DFT results

Task: estimate the SevenNet-l3i5 (machine-learned potential) result for ZnSnN2 (Pmn21).
Answer: ΔE relative to the Pna21 configuration 87.83 meV atom⁻¹

Q: What does PET-OMat-S (machine-learned potential) give for ZnGeN<sub>2</sub> (No. 156)?
A: The ΔE relative to the Pna21 configuration is 184.5 meV atom⁻¹.

Task: estimate the PBE result for LiGaS<sub>2</sub> (No. 4) (remark: doubtful: it includes the strain energy of another functional's geometry).
Answer: ΔE relative to the Pna21 configuration 45.75 meV atom⁻¹